{"compound": "Rb5As2Br2", "space_group": "C2/m", "method": "r²SCAN+rVV10", "net magnetic moment μ [μB/atom]": 0.00}
{"compound": "RbCuPdSe5", "space_group": "P21/m", "method": "r²SCAN+rVV10", "net magnetic moment μ [μB/atom]": 0.00}
{"compound": "Tb5As4Te", "space_group": "Immm", "method": "r²SCAN", "remark": "4f moments left out", "net magnetic moment μ [μB/atom]": 0.00}
{"compound": "NaLa(SO4)2", "space_group": "P-1", "method": "HSE06", "net magnetic moment μ [μB/atom]": 0.00}
{"compound": "BiMnO(AsO4)", "space_group": "P-1", "method": "r²SCAN", "net magnetic moment μ [μB/atom]": 0.00}
{"compound": "BaO3", "space_group": "Aea2", "method": "HSE06", "net magnetic moment μ [μB/atom]": 0.00}
{"compound": "Ag2GeS3", "space_group": "Cmc21", "method": "r²SCAN", "net magnetic moment μ [μB/atom]": 0.00}
{"compound": "TaZn2Al", "space_group": "P4/mmm", "method": "r²SCAN", "net magnetic moment μ [μB/atom]": 0.00}